{"formula": "VCoGe", "sg": "P63/mmc, hexagonal", "case": "in the MnCoGe lattice", "xc": "r²SCAN", "average DOS within approximately ±0.2 eV of the Fermi level [states/eV per atom]": 0.866, "spin polarization P close to the Fermi level [%]": 16.71, "max. atomic spin moment m_s [μB]": 0.473}
{"formula": "InGaBi2", "sg": "R3m, rhombohedral", "case": "in the InGaSb2 lattice", "xc": "PBE", "average DOS within approximately ±0.2 eV of the Fermi level [states/eV per atom]": 0.109}
{"formula": "Ti6ZnAlC2", "sg": "P4/mmm, tetragonal", "xc": "PBE", "average DOS within approximately ±0.2 eV of the Fermi level [states/eV per atom]": 0.607}
{"formula": "TiZr2N3", "sg": "P-3m1, trigonal", "xc": "PBE", "average DOS within approximately ±0.2 eV of the Fermi level [states/eV per atom]": 0.343}
{"formula": "RuPdNi2Ge4", "sg": "Pm", "xc": "PBEsol", "average DOS within approximately ±0.2 eV of the Fermi level [states/eV per atom]": 0.321}
{"formula": "CoNi3Si4", "sg": "Pm, monoclinic", "case": "+3% (100) biaxial strain", "xc": "r²SCAN", "average DOS within approximately ±0.2 eV of the Fermi level [states/eV per atom]": 0.280}
{"formula": "MnCoPdNi", "sg": "Pmm2", "xc": "revPBE", "average DOS within approximately ±0.2 eV of the Fermi level [states/eV per atom]": 0.711, "mean Fermi velocity ⟨v_F⟩ [10⁵ m/s]": 3.140, "spin polarization P close to the Fermi level [%]": -49.75, "max. atomic spin moment m_s [μB]": 3.387}
{"formula": "AlSb (aluminum antimonide)", "sg": "R-3m, rhombohedral", "case": "under 4 GPa pressure", "xc": "r²SCAN", "average DOS within approximately ±0.2 eV of the Fermi level [states/eV per atom]": 0.477, "mean Fermi velocity ⟨v_F⟩ [10⁵ m/s]": 14.90}